Task: estimate the HSE06 hybrid DFT result for copper on the hafnium site in monoclinic HZO (Pc, no. 7) (net spin 1 μB at charge -2 and 0 μB at charge -3) (remark: such barriers missed their lab check, and real ones can be far lower).
Answer: classical capture barrier from the configuration-coordinate curves (electron capture at charge -2) 0.14 eV and Marcus capture barrier (electron capture at charge -2) 0.04 eV

Task: estimate the DD-r2SCAN result for a complex of sulfur on the oxygen site and an oxygen vacancy in alpha-quartz silica (net spin 0 μB at charge 0 and 1 μB at charge -1) (remark: the same atoms are lower as another defect; the carrier changes its orbital on the way; from an extrapolated curve; such barriers missed their lab check, and real ones can be far lower).
Answer: classical capture barrier from the configuration-coordinate curves (electron capture at charge 0) 0.04 eV

Task: estimate the HISS result for a complex of silicon on the gallium site and a nitrogen vacancy in wurtzite gallium nitride (P6_3mc, no. 186) (net spin 0 μB at charge +2 and 1 μB at charge +1) (remark: the pair isn't bound at some charges; such barriers missed their lab check, and real ones can be far lower).
Answer: classical capture barrier from the configuration-coordinate curves (electron capture at charge +2) 0.13 eV, Marcus capture barrier (electron capture at charge +2) 0.12 eV, classical capture barrier from the configuration-coordinate curves (hole capture at charge +1) 1.65 eV and Marcus capture barrier (hole capture at charge +1) 1.39 eV

Q: What does r2SCAN meta-GGA give for Ni on Hf's site in monoclinic HfO2 (P21/c) (net spin 1 μB at charge -1 and 2 μB at charge -2) (remark: the spin is unsure; such barriers missed their lab check, and real ones can be far lower)?
A: The classical capture barrier from the configuration-coordinate curves (electron capture at charge -1) is 1.21 eV and the Marcus capture barrier (electron capture at charge -1) is 1.42 eV.

Task: estimate the DD-r2SCAN result for iridium at an interstitial site in beta-silicon nitride (net spin 1 μB at charge -2 and 0 μB at charge -3, in a metastable form at charge -3) (remark: one charge is never the lowest (negative U); such barriers missed their lab check, and real ones can be far lower).
Answer: classical capture barrier from the configuration-coordinate curves (electron capture at charge -2) 0.34 eV and Marcus capture barrier (electron capture at charge -2) 0.44 eV

Task: estimate the HSE06 hybrid DFT result for an oxygen vacancy in monoclinic gallium oxide (on the O site with 3 Ga neighbours at a mean 1.91 Å, net spin 0 μB at charge +2 and 1 μB at charge +1, in a metastable form at charge +2) (remark: one charge is never the lowest (negative U); one vibration describes it poorly; the host also self-traps holes; such barriers missed their lab check, and real ones can be far lower).
Answer: classical capture barrier from the configuration-coordinate curves (hole capture at charge +1) 0.47 eV

Q: What does HISS give for a complex of an oxygen vacancy and an oxygen vacancy in monoclinic IGZO (P2/m, no. 10) (with its cations ordered, on the O site with 1 Ga + 3 In neighbours at a mean 2.15 Å and the O site with 1 Ga + 3 In neighbours at a mean 2.15 Å, net spin 1 μB at charge +3 and 0 μB at charge +2) (remark: one charge is never the lowest (negative U); an unsure charge correction; from an extrapolated curve; such barriers missed their lab check, and real ones can be far lower)?
A: The classical capture barrier from the configuration-coordinate curves (electron capture at charge +3) is 0.29 eV.

Task: estimate the r2SCAN meta-GGA result for B on Ge's site next to a vacancy of Si in zinc-blende SiGe (F-43m) (an ordered alloy, net spin 1 μB at charge 0 and 2 μB at charge -1) (remark: the spin is unsure; from an extrapolated curve; such barriers missed their lab check, and real ones can be far lower).
Answer: classical capture barrier from the configuration-coordinate curves (electron capture at charge 0) 0.48 eV

Task: estimate the HSE06 hybrid DFT result for phosphorus on the oxygen site in periclase (magnesium oxide) (net spin 0 μB at charge +3 and 1 μB at charge +2) (remark: it has rearranged away from the named sites; a lower electronic state was found; one charge is never the lowest (negative U); the carrier changes its orbital on the way; one vibration describes it poorly; from an extrapolated curve; such barriers missed their lab check, and real ones can be far lower).
Answer: classical capture barrier from the configuration-coordinate curves (electron capture at charge +3) 0.26 eV

Task: estimate the HSE06 hybrid DFT result for nitrogen at a substitutional site in diamond cubic silicon (Fd-3m, no. 227) (net spin 1 μB at charge 0 and 0 μB at charge -1) (remark: such barriers missed their lab check, and real ones can be far lower).
Answer: classical capture barrier from the configuration-coordinate curves (electron capture at charge 0) 0.00 eV, Marcus capture barrier (electron capture at charge 0) 0.00 eV and Marcus capture barrier (hole capture at charge -1) 0.54 eV

Q: What does HSE06 hybrid DFT give for Ni on Ge's site in diamond-cubic Ge (Fd-3m) (net spin 1 μB at charge -1 and 2 μB at charge -2) (remark: the spin is unsure; such barriers missed their lab check, and real ones can be far lower)?
A: The classical capture barrier from the configuration-coordinate curves (electron capture at charge -1) is 0.43 eV, the Marcus capture barrier (electron capture at charge -1) is 0.48 eV and the Marcus capture barrier (hole capture at charge -2) is 0.33 eV.

Task: estimate the HSE06 hybrid DFT result for osmium on the zirconium site in monoclinic zirconia (P2_1/c, no. 14) (net spin 1 μB at charge +3 and 2 μB at charge +2) (remark: the host also self-traps holes; such barriers missed their lab check, and real ones can be far lower).
Answer: classical capture barrier from the configuration-coordinate curves (hole capture at charge +2) 0.01 eV and Marcus capture barrier (hole capture at charge +2) 0.01 eV

Q: What does DD-r2SCAN give for phosphorus on the silicon site in zircon-type hafnium silicate (net spin 1 μB at charge -4 and 0 μB at charge -5) (remark: it has rearranged away from the named sites; one charge is never the lowest (negative U); an unsure charge correction; one vibration describes it poorly; such barriers missed their lab check, and real ones can be far lower)?
A: The classical capture barrier from the configuration-coordinate curves (electron capture at charge -4) is 0.32 eV and the Marcus capture barrier (electron capture at charge -4) is 0.08 eV.

Q: What does DD-r2SCAN give for a native carbon interstitial in 4H-silicon carbide (net spin 1 μB at charge -1 and 0 μB at charge -2) (remark: such barriers missed their lab check, and real ones can be far lower)?
A: The classical capture barrier from the configuration-coordinate curves (electron capture at charge -1) is 0.01 eV and the Marcus capture barrier (electron capture at charge -1) is 0.01 eV.

Q: What does HSE06 hybrid DFT give for ruthenium at a substitutional site in cubic carbon (Fd-3m, no. 227) (net spin 0 μB at charge 0 and 1 μB at charge -1) (remark: from an extrapolated curve; such barriers missed their lab check, and real ones can be far lower)?
A: The classical capture barrier from the configuration-coordinate curves (electron capture at charge 0) is 0.02 eV.

Q: What does r2SCAN meta-GGA give for Al on In's site in bixbyite In2O3 (Ia-3) (on the In site with 6 O neighbours at a mean 2.19 Å, net spin 1 μB at charge +1 and 0 μB at charge 0, in a metastable form at charge 0) (remark: the host also self-traps holes; from an extrapolated curve; such barriers missed their lab check, and real ones can be far lower)?
A: The classical capture barrier from the configuration-coordinate curves (hole capture at charge 0) is 0.15 eV and the Marcus capture barrier (hole capture at charge 0) is 0.20 eV.